Simulation summary

Calculations on Ru(MeCp)2 adsorbed on Ru(0001) precovered with 7.5 NH per nm² (cell cross-section 1.59 nm^2) with optB88-vdW//rev-vdW-DF2 (remark: the same calculation in rev-vdW-DF2 missed its lab check on clean surfaces; the layer has a lower arrangement that the search missed) yield an adsorption energy E_ads (negative = bound) of -1.14 eV.

With HSE06, we obtain for Al on Si's site next to interstitial Li in α-quartz SiO2 (P3221) (charge +1, spin 1/2, about C1 symmetry, nucleus: O with 1 Si at 1.61 Å, 1 Al at 1.73 Å and 1 Li at 1.96 Å, 2.76 Å from the atom with the most spin) (remark: HSE06, which gave the structure, may spread the hole too far) a Np↑ − Np↓ in the atom's PAW sphere of 0.062 electrons.

With r2SCAN, we obtain for V_O with NH added near the interface of m-HfO2(001) on a-SiO2 (d_int = 6.2 Å (in a-SiO2, from interface #1)) (remark: one site in one model; shallow levels aren't counted) a stable charge across the gap of monoclinic HfO2 of 0.00 e.

With r²SCAN ΔSCF, we obtain for an O atom (neighbours In at 2.11 Å (which has 5 O), In at 2.16 Å (5 O), In at 2.18 Å (6 O), In at 2.49 Å (6 O); 3.35 Å from the defect) at an O vacancy with one H 2.8 Å away (charge -1; as H on metal; the missing O was bonded to 2 In and 1 Zn; the metals nearest to the vacant site are In at 1.8 Å, Zn at 1.9 Å, In at 2.5 Å, Zn at 2.7 Å and In at 3.6 Å) in amorphous oxide of In and Zn in the atomic ratio 5:1 (remark: not checked against measurements; a learned potential made the glass; it may ionize in a larger cell; metals trap two of the electrons, and in HSE06 such forms are almost never as stable as charge +1; without the cell's charged background, about 0.2 eV higher per unit of positive charge) an O 1s core-level binding energy shift relative to the O average in the defect-free film of -0.19 eV.

With r²SCAN+rVV10, we obtain for a 6-atom Nb cluster on graphene (lowest flat-lying form) a minimum Nb–Nb distance within the cluster of 2.29 Å, a d_min to surface C of 2.21 Å, a total Bader charge of the cluster of 2.53 e, a net Hirshfeld spin moment of the cluster of 1.7 μ_B and a cluster adhesion energy referenced to the unrelaxed gas-phase cluster in its supported shape (positive means bound) of 4.86 eV.

With PBEsol ΔSCF on r²SCAN+rVV10 geometries, we obtain for a Ta atom (bonded to 5 N, and to N of the surface) of intact adsorbed Ta(NMe2)5 on bare β-Si3N4(0001) (coverage 0.67 per nm²) (remark: not checked against measurements; the surface is metastable, as it has a lower form; at best metastable, as a reacted form is lower; less sure, as electrons probably drifted into a level that the hole pulls down; less sure for a transition metal in a compound) a core-level Ta 4f7/2 binding-energy shift relative to Ta bonded to 5 N in gaseous Ta(NMe2)5 of 2.00 eV.

With HISS, we obtain for a silicon monovacancy near the interface of Si3N4 with the (111) face of silicon (d = 1.7 Å into Si from interface 1, 4 bonded Si neighbours) (remark: one site in one model; the defect moves or rebonds away from this site; the same calculation in HSE06 missed its lab check) a spacing of the (q/q−1) and (q+1/q) charge transition levels, U_eff = ε(q/q−1) − ε(q+1/q), at q = +1 of -0.74 eV, a spacing of the (q/q−1) and (q+1/q) charge transition levels, U_eff = ε(q/q−1) − ε(q+1/q), at q = 0 of 3.20 eV and a spacing of the (q/q−1) and (q+1/q) charge transition levels, U_eff = ε(q/q−1) − ε(q+1/q), at q = -1 of -1.17 eV.

Calculations on an O atom (bonded to W; accepting an H bond from O) of intact adsorbed WOCl4 on hydroxylated alpha-phase Al2O3 (0001) with 15.3 × 10¹⁴ bridging OH groups per cm² (surface coverage 0.73 nm⁻²) with r²SCAN ΔSCF on r²SCAN+rVV10 geometries (remark: not checked against measurements; a bond of the surface opens; less sure, as electrons probably drifted into a level that the hole pulls down) yield an O 1s XPS chemical shift referenced to the O atom bonded to W in the free WOCl4 molecule of -3.22 eV and a final-state term of ΔBE(O 1s) vs. gas-phase WOCl4 (reference O bonded to W) of -1.18 eV.

With RPBE, we obtain for TiN(111) with a full layer of F in place of the next N layer, with adsorbed OH (coverage 1.08 per nm², reacted: split into O (on Ti) and HF (with F from the surface, unbound), 1 O-H bond opened) (remark: not checked against measurements; an idealized termination; other products may be lower) an energy of reactive adsorption from the gas phase, negative for exothermic adsorption of -3.50 eV.

With LAK on r²SCAN geometries, we obtain for an O atom (bonded to 3 In and 1 Zn; 2.87 Å from the defect) (the lower in coupling of 2 such) at interstitial H (charge -1; as H on metal; nearest metals In at 1.8 Å, In at 2.0 Å, Zn at 2.9 Å, Zn at 3.1 Å and In at 3.4 Å) in amorphous oxide of In and Zn in the atomic ratio 2:1 (remark: such values missed their lab check; a learned potential made the glass; usually not the lowest form at this charge) a ¹⁷O quadrupolar coupling constant C_Q of -0.31 MHz.

With r²SCAN ΔSCF on HSE06 geometries, we obtain for an O atom (bonded to 4 Zr at 2.19 to 2.36 Å; 4.5 Å from the defect's centre; 5.4 Å into the amorphous ZrO2 from the other interface) at an O vacancy (charge +2; 5.6 Å into the amorphous ZrO2 from the interface) in a stack of amorphous ZrO2 on amorphous Al2O3 (remark: atoms' shifts narrowly missed their lab check; one small model of the interface; includes a wider rearrangement of the stack) an O 1s core-level shift relative to the same atom in the defect-free structure of 0.28 eV.

Calculations on the aqueous conversion of [Ge(C2O4)2(OH)(H2O)]⁻ (octahedral, singlet, ligand bound by 4 carboxyl O) to [Ge(C2O4)2(OH)]⁻ (trigonal bipyramidal, singlet, ligand bound by 4 carboxyl O) (balanced by liquid water; ligand, in any protonation state: oxalate) with ωB97M-V/SMD//B3LYP-D4 with no outer waters (remark: not checked against measurements) yield a standard free energy change ΔG° at 25 °C of 10.9 kJ mol⁻¹.

With r2SCAN, we obtain for an O atom (bonded to 3 Ga; 3.63 Å from the defect) at interstitial H (charge +1; as a hydroxyl; nearest metals Ga at 2.3 Å, Ga at 2.4 Å, Ga at 2.7 Å, Ga at 2.9 Å and Ga at 3.1 Å) in amorphous oxide of Ga and Zn in the atomic ratio 5:1 (remark: not checked against measurements; a learned potential made the glass; without the cell's charged background, about 0.2 eV higher per unit of positive charge; with the core hole its sign may differ) an initial-state O 1s core-level binding energy shift relative to the O average in the defect-free film of -0.13 eV and an initial-state contribution to the O 1s binding energy shift, referenced to the same atom with no defect present of -0.25 eV.

Calculations on m-phase HfO2 (P21/c), Mg dopant at 3.12% of cation sites, O vacancies at 1.56% (charge-compensating) and 3.12% (uncompensated) of O sites (fully relaxed Hf31MgO61 supercell, one special quasi-random structure) with r²SCAN+rVV10 yield an effective CN of Mg of 5.8, an average bond length lav of Mg of 2.113 Å, an effective CN of Hf of 6.5, an average bond length lav of Hf of 2.121 Å, an effective CN of O of 3.4 and an average bond length lav of O of 2.122 Å.

Calculations on a surface Zr atom (bonded to H and 6 O; 0.9 Å below the adsorbate-free surface's top heavy atom; one of 2 alike) beside intact adsorbed SiH4 on clean m-ZrO2(-111) (surface coverage 0.75 nm⁻²) with r²SCAN ΔSCF on r²SCAN+rVV10 geometries (remark: its lab check passed, but had no case like this; at best metastable, as a reacted form is lower; less sure for a transition metal in a compound) yield a Zr 3d5/2 BE shift from the substrate signal of -0.15 eV, an initial-state component of the Zr 3d5/2 binding energy shift with respect to the substrate line of -0.15 eV and a screening component of the substrate-referenced zirconium 3d5/2 binding-energy shift of 0.00 eV.

Calculations on the aqueous cleavage of the B-O bond of BF2-OSi(OH)3 (a cluster model of borosilicate glass) by water (helped by NH3) (3 further explicit waters, etchant at 1 mol/L, associative path) with ωB97M-V/SMD//B3LYP-D4 (remark: this method missed its lab check; no saddle was found, so a constrained structure stands in for it) yield a relative electronic energy of TS1 (B–O formation and 2 H transfers, separated reactants taken as zero) of -59.7 kJ mol⁻¹ and an E_elec(TS3, B–O cleavage) − ΣE_elec(isolated reactants) of -64.5 kJ mol⁻¹.

With r²SCAN+rVV10, we obtain for a surface Cu atom (bonded to O, and to O of the adsorbate; 0.6 Å below the adsorbate-free surface's top heavy atom; one of 2 alike) beside reacted hexafluoroacetylacetone (enol) (split into C5HF6O2 (on Cu) and H (on O)) on clean (111) surface of Cu2O (surface coverage 0.81 nm⁻²) (remark: another termination may be more stable; the surface is metastable, as it has a lower form; includes a rearrangement of the slab; other products may be lower) an interatomic distance between bonded Cu and O atoms of 1.86 Å and a Cu(surface)-O(adsorbate) bond distance of 1.89 Å.

Calculations on an ordered monolayer of the carboxylic acid C13H26O2 (R-COOH → RCOO* + ½ H2, R = dodecyl) on clean θ-TaN(0001) (Ta-terminated) (areal density 5.38 nm⁻², 2-molecule supercell) with BEEF-vdW on rev-vdW-DF2 geometries (remark: not checked against measurements; the uncoated surface has a lower, rebuilt form; a carboxylate has bent over, and binds through its carbon too) yield an energy of reaction per attached molecule starting from the unfunctionalised substrate and the gas (negative if downhill) of -2.84 eV.

With DD-PBE0 on HSE06 geometries, we obtain for O on P's site next to Si on In's site in zinc-blende InP (F-43m) (charge +1, spin 1/2, about Cs symmetry, nucleus: O with 1 Si at 1.62 Å and 1 In at 2.27 Å, part of the defect, 3.2 Å from the atom with the most spin) (remark: this charge is never the stable one) a Fermi contact hyperfine coupling a_iso of ¹⁷O of -120 MHz, an anisotropic ¹⁷O hyperfine coupling constant b (A∥ = a + 2b) of -4.55 MHz, a ¹⁷O quadrupole coupling constant of -4.66 MHz and a net unpaired spin inside the atomic Voronoi polyhedron of 0.083 electrons.

With r²SCAN+rVV10, we obtain for O diffusion in bulk Cu (remark: the same calculation in r2SCAN missed its lab check) an energy of substitutional O above the most favourable O configuration there of 0.29 eV and an energy of O in the interstitial position above its ground-state configuration there of 0.00 eV.

Calculations on aqueous-phase scission of the aluminum–oxygen bond in AlCl2(H2O)-OAl(OH)2(H2O) (a molecular model for Al2O3) by H2O2 (whose oxygen–oxygen bond stays intact) (3 extra explicit H2O, [etchant] = 1 M, incoming ligand coordinates to the metal first) with ωB97M-V/C-PCM//B3LYP-D4 (remark: this method missed its lab check; the metal has fewer neighbors than in many solids, so may react far more easily than its film; the metal may hold too few waters; ωB97M-V's barriers on metals are below measured ones; forms with a further bridge, which can be much lower, were left out) yield an overall free-energy barrier ΔG‡ (25 °C, largest climb from the reactants or any earlier minimum) of 55.6 kJ mol⁻¹ and a log10(k_Eyring/s⁻¹) per bond at 25 °C with 1 mol/L etchant of 3.0.

Calculations on the reaction Ni(CO)4* → Ni(CO)3* + CO* on Ni-terminated δ-Ni2Si(100) (axes b < a < c) precovered with 4.8 I per nm² (1.05 nm² cell) with r²SCAN+rVV10//rev-vdW-DF2 (remark: the same calculation in rev-vdW-DF2 missed its lab check on clean surfaces' barriers; the saddle has no imaginary mode on a rigid slab; the layer rearranges into a higher form than its reference, and a lower one may exist) yield an apparent activation energy relative to the gas-phase reactant of -2.36 eV.

Calculations on the etch step (*Si)SiI3 + HI(g) → *SiH + SiI4(g) (HI breaking the last Si-Si back bond) on Si(111), with one H on each top Si atom (1.15 nm² cell) with r²SCAN+rVV10 (remark: its k-points omit Γ, so the gap may be too wide) yield a pre-reaction highest occupied energy level of the slab with respect to vacuum of -5.29 eV, a slab conduction band minimum (CBM) including surface states, relative to vacuum, before reaction of -3.86 eV, an E_HOMO of the reacted slab (E_vac = 0, any gas product removed) of -5.05 eV and a bottom of the slab's unoccupied states relative to vacuum at the end of the step, with any evolved gas removed of -3.62 eV.

Calculations on a C atom (in C4H13N2Si; bonded to 3 H and N; 2.2 Å above the adsorbate-free surface's top heavy atom) of the adsorbed product of the step O-H* + SiH(NMe2)3 → O-SiH(NMe2)2* + HNMe2 on TiO2(001) (anatase, hydroxylated, terminal OH at 4.7 nm⁻²) (surface coverage 0.78 nm⁻²) with r²SCAN ΔSCF on r²SCAN+rVV10 geometries (remark: not checked against measurements; the real surface's full reconstruction is left out; the product may have lower forms) yield a C 1s BE shift relative to C coordinated to 3 H and one N in tris(dimethylamino)silane (TDMAS) vapor of -0.38 eV, an initial-state C 1s binding-energy shift vs. C bound to 3 H and N in gas-phase tris(dimethylamino)silane (TDMAS) of 0.59 eV and a final-state (screening) part of the C 1s shift relative to C bonded to 3 H and N in gaseous SiH(NMe2)3 of -0.97 eV.

With RPBE on r²SCAN geometries, we obtain for the Rh_i defect in hexagonal VN (P-6m2) (remark: not checked against measurements) a heat of solution of Rh from bulk rhodium of 11.63 eV.

Calculations on an O atom (bonded to 2 Ga and 1 Zn; 3.87 Å from the defect) at interstitial H (charge -1; as a hydroxyl; nearest metals Ga at 2.5 Å, Ga at 2.7 Å, Ga at 3.1 Å, Ga at 3.3 Å and Ga at 3.3 Å) in amorphous oxide of Ga and Zn in the atomic ratio 2:1 with r2SCAN (remark: such values missed their lab check; a learned potential made the glass; metals trap two of the electrons; includes a lasting rearrangement of the glass) yield a ¹⁷O quadrupolar coupling constant C_Q of 6.21 MHz and a quadrupolar asymmetry of 0.14.

With r²SCAN with HSE06 band edges, we obtain for the Fe_i defect in anosovite-type Ta3N5 (remark: a lower state may be missing) a zero-phonon line energy E_ZPL for capture of a hole by the defect with charge +1 of 1.48 eV, a relaxation energy for hole capture in charge state +1 of 0.35 eV, a mean phonon energy ħω for hole capture at q = +1 of 59 meV, a lower bound on the HR factor for hole capture at charge +1 of 6.0, a classical hole capture barrier (q = +1) of 0.90 eV and an emission FWHM at room temperature for hole capture in charge state +1 of 0.38 eV.

With r2SCAN, we obtain for cleavage along the (10-14) plane of hexagonal AlN (P63mc) (wurtzite, cleaved between planes 0.38 Å apart, Al-terminated on both faces) a largest local moment μ_max for a cleavage gap opened by 1.9 Å without relaxation of 0.37 μ_B, a largest local moment μ_max for a cleavage gap opened by 2.6 Å without relaxation of 0.48 μ_B and a largest local moment μ_max for a cleavage gap opened by 3.6 Å without relaxation of 0.56 μ_B.

With DD-PBE0 on HSE06 geometries, we obtain for Cu on Zn's site next to S on O's site in wurtzite ZnO (P63mc) (charge +1, spin 1, about Cs symmetry) a total copper spin population of 0.88 electrons, a total oxygen spin population of 0.68 electrons, a total sulfur spin population of 0.38 electrons and a total zinc spin population of 0.06 electrons.

With RPBE-D3(0) on r²SCAN+rVV10 geometries, we obtain for a lone O atom on free-standing monolayer h-BN with a four-atom defect hole consisting of one N site and its three neighbouring sites (placed at its deepest site) (remark: bonds of the sheet break open) a net spin moment of 1.96 μ_B.

Calculations on the reaction Bi (second layer) + Si (top layer) → Bi (top layer) + Si (second layer) (direct exchange between the top two layers; the two bonded atoms swap places directly, with no adatom or vacancy to help) on clean Si(001)-2×1, strained by +1.5% in its plane (2.44 nm² cell) with transition-state theory on RPBE//r²SCAN+rVV10 (remark: not checked against measurements; a bare dimer is flat rather than buckled in some state; on this stretched face a flat dimer may be lower) yield a lg(k/s⁻¹), intermediate → TS, at 400 °C of 7.5, a lg(k/s⁻¹), intermediate → TS, at 600 °C of 8.7, a lg(k/s⁻¹), intermediate → TS, at 800 °C of 9.5 and a lg(k/s⁻¹), intermediate → TS, at 1000 °C of 10.1.

Calculations on the first transition state in the aqueous cleavage of the Si-O bond of Si(OH)3-OH by OH⁻ (6 further explicit waters, etchant at 1 mol/L, associative path; at this point: Si-O forms and H transfer) with B3LYP-D4/C-PCM yield a distance between the central Si and the leaving O of 1.652 Å, a modulus of the imaginary frequency ωi of 198 cm^-1, a length of the forming Si–O bond of 2.355 Å and a ∠(forming bond, bond to LG) of 83 degrees.